monoclinic Hf7ZrC4S2O2 (space group Pm, #6) by PBEsol -> average DOS within approximately ±0.4 eV of the Fermi level 0.269 states/eV per atom, energy relative to the composition-weighted average of Zr4C2SO and Hf4C2SO in their R-3m forms -2.866 meV/atom
tetragonal BiTeS2O (space group P4/nmm, #129), neutral Te-on-Bi antisite defect, 40 atoms per supercell by LDA -> average DOS within approximately ±0.4 eV of the Fermi level 0.189 states/eV per atom
TbRh3B2 (space group P6/mmm), C substituting for B, 1 in 12 by HSE06 -> average DOS within approximately ±0.4 eV of the Fermi level 0.291 states/eV per atom, electron spin polarization in an energy window around EF -1.46 %, total spin moment per cell 35.97 μ_B, largest single-site spin moment (m_max) 6.064 μ_B
Ti2InN MAX phase, Hf-on-In substitution, with 12.5% hafnium by PBEsol -> average DOS within approximately ±0.4 eV of the Fermi level 0.599 states/eV per atom
orthorhombic ZrTiTa2Si8 (space group Amm2, #38), neutral Si-on-Ta antisite defect, 36 atoms per supercell by HSE03 -> average DOS within approximately ±0.4 eV of the Fermi level 0.321 states/eV per atom
orthorhombic MgCuSnS4 (space group Imma, #74), neutral S-site vacancy (next to 1 Cu, 2 Mg and 1 Sn), 28 atoms per supercell by HSE06 -> average DOS within approximately ±0.4 eV of the Fermi level 0.432 states/eV per atom
orthorhombic NbNiSi (space group Imma, #74) by PBEsol -> average DOS within approximately ±0.4 eV of the Fermi level 0.648 states/eV per atom
tetragonal Hf2Si (space group I4/mcm, #140), Ba-on-Hf substitution, 1-in-16 replacement by PBEsol -> average DOS within approximately ±0.4 eV of the Fermi level 0.578 states/eV per atom
CaF2-type CoSi2, Sb-on-Co substitution, 1-in-8 replacement by r2SCAN -> average DOS within approximately ±0.4 eV of the Fermi level 0.206 states/eV per atom
rhombohedral Zr3NbC2N2 (space group R-3m, #166) by PBEsol -> average DOS within approximately ±0.4 eV of the Fermi level 0.308 states/eV per atom
Zr2Ni2Sn (space group P42/mnm) by PBEsol -> average DOS within approximately ±0.4 eV of the Fermi level 0.569 states/eV per atom
monoclinic Cu2I3 (space group Cc, #9), Hg-on-Cu substitution (site 2 of 2), 1-in-12 replacement by HSE06 -> average DOS within approximately ±0.4 eV of the Fermi level 0.659 states/eV per atom
monoclinic Sc4As2SeS (space group P2/m, #10), neutral As-site vacancy (site 1 of 2), 32 atoms per supercell by PBEsol -> average DOS within approximately ±0.4 eV of the Fermi level 0.435 states/eV per atom
cubic CuPtSb (space group F-43m, #216) by HSE06 -> average DOS within approximately ±0.4 eV of the Fermi level 0.387 states/eV per atom
trigonal MgYAl4 (space group P-3m1, #164) by r2SCAN -> average DOS within approximately ±0.4 eV of the Fermi level 0.424 states/eV per atom
tetragonal Ti2Ru (space group P4/mmm, #123), neutral Ti-site vacancy (14-fold site), 24 atoms per supercell by r2SCAN -> average DOS within approximately ±0.4 eV of the Fermi level 0.825 states/eV per atom
Pt3Ge2 (space group Cmcm), Re substituting for Pt (10-fold site), 1 in 18 by HISS -> average DOS within approximately ±0.4 eV of the Fermi level 0.303 states/eV per atom
C15 TaV2 (space group Fd-3m, #227), Ag-on-vanadium substitution, 1-in-16 replacement by LDA -> average DOS within approximately ±0.4 eV of the Fermi level 0.918 states/eV per atom
tetragonal Fe6PtPdNi2 (space group P4mm, #99) by r2SCAN -> average DOS within approximately ±0.4 eV of the Fermi level 0.635 states/eV per atom, electron spin polarization in an energy window around EF -60.77 %, largest single-site spin moment (m_max) 3.234 μ_B
tetragonal La2RhAu3Zn4 (space group P-4m2, #115), neutral La-on-Zn antisite defect (site 2 of 3), 30 atoms per supercell by HSE06 -> average DOS within approximately ±0.4 eV of the Fermi level 0.495 states/eV per atom
ZrTi5C6 (space group P-3m1), V substituting for Ti (site 1 of 3), 20% V by HSE06 -> average DOS within approximately ±0.4 eV of the Fermi level 0.171 states/eV per atom
FeAg2ZnO4 (space group P2/m) by PBEsol -> average DOS within approximately ±0.4 eV of the Fermi level 0.363 states/eV per atom, electron spin polarization in an energy window around EF -80.33 %, largest single-site spin moment (m_max) 1.572 μ_B
monoclinic NbWO5 (space group C2/c, #15) by HSE06 -> average DOS within approximately ±0.4 eV of the Fermi level 0.310 states/eV per atom
orthorhombic Sc4CSe3 (space group Cmmm, #65), Mo-on-Sc substitution (12-fold site), 1-in-16 replacement by v2-sregTM -> average DOS within approximately ±0.4 eV of the Fermi level 0.376 states/eV per atom